alpha-germanium nitride, +2% biaxial strain in the (0001) plane; DFT-PBEsol; elastic strain energy: 10.86 meV/atom; average in-plane stress (σxx + σyy)/2 (tensile > 0): 6.958 GPa
Fe4AsPCl2 (space group #99), +3% biaxial strain in the (001) plane, other dimensions held; PBE+D3(BJ) (remark: doubtful); elastic strain energy: 14.40 meV/atom
In6AlPAs6 (space group #8), +2% biaxial strain in the (010) plane, other dimensions held; SevenNet-0+D3(BJ) (machine-learned potential); elastic strain energy: 7.712 meV/atom; average in-plane stress (σxx + σyy)/2 (tensile > 0): 2.166 GPa
gray selenium (Se), -2.4% biaxial strain in the (0001) plane; r2SCAN+rVV10; elastic strain energy: 2.208 meV/atom; average in-plane stress (σxx + σyy)/2 (tensile > 0): -0.594 GPa
wurtzite indium antimonide (space group #186), +1.5% uniaxial strain along [1-100]; DFT-PBEsol; elastic strain energy: 1.242 meV/atom; uniaxial normal stress (compression negative): 0.816 GPa
MoSSe, two-dimensional structure, +2% biaxial strain in its plane; DFT-PBEsol; elastic strain energy: 10.50 meV/atom; mean in-plane stress (σxx + σyy)/2 (negative in compression): 2.900 N/m
IrMn (space group C2/m), -0.75% biaxial strain in the (001) plane; PET-OMat-S (machine-learned potential); elastic strain energy: 0.875 meV/atom; average in-plane stress (σxx + σyy)/2 (tensile > 0): -0.497 GPa
RbGa3 (space group #119), +1.2% biaxial strain in the (100) plane; DFT-PBE; elastic strain energy: 1.150 meV/atom; average in-plane stress (σxx + σyy)/2 (tensile > 0): 0.622 GPa
Ta3NbO10 (space group #6), +1.5% shear strain between [100] and [001]; MACE-MPA-0+D3(BJ) (machine-learned potential); elastic strain energy: 1.332 meV/atom; σ_shear: 0.739 GPa
Ru3Ni (space group #36), -2% uniaxial strain along [001]; PET-OMat-S (machine-learned potential); elastic strain energy: 6.067 meV/atom; uniaxial normal stress (compression negative): -7.486 GPa
Sc3CoC4 (space group #71), +4.5% biaxial strain in the (001) plane; PET-MAD-S 1.6 (machine-learned potential); elastic strain energy: 44.86 meV/atom; average in-plane stress (σxx + σyy)/2 (tensile > 0): 13.88 GPa
21R-SiC (space group R3m), +3% uniaxial strain along [0001]; PET-MAD-S 1.6+D3(BJ) (machine-learned potential); elastic strain energy: 13.72 meV/atom; uniaxial normal stress (compression negative): 14.25 GPa
BaSrHfZrO6 (space group F-43m), +2% biaxial strain in the (001) plane; DFT (r2SCAN); elastic strain energy: 12.59 meV/atom; average in-plane stress (σxx + σyy)/2 (tensile > 0): 6.985 GPa
HfNbGe4 (space group #22), -3% biaxial strain in the (001) plane; PET-MAD-S 1.6 (machine-learned potential); elastic strain energy: 22.46 meV/atom; average in-plane stress (σxx + σyy)/2 (tensile > 0): -7.734 GPa
nitratine (sodium nitrate), +2.4% biaxial strain in the (0001) plane, other dimensions held; PET-OMAD-S (machine-learned potential); elastic strain energy: 3.295 meV/atom; average in-plane stress (σxx + σyy)/2 (tensile > 0): 1.697 GPa
AlGaF6 (space group #148), +2.25% biaxial strain in the (0001) plane; PBE+D3; elastic strain energy: 1.983 meV/atom; average in-plane stress (σxx + σyy)/2 (tensile > 0): 1.214 GPa